Computed values

formula	symmetry	system	theory	copper interstitial migration energy along the most favorable pathway (HSE06) [eV]
FeO3Th	Pnma, #62	ion: Cu, by: interstitial, directions: 1	a search for hops corrected in HSE06 (with a learned potential, which alone relaxed some or all structures)	1.32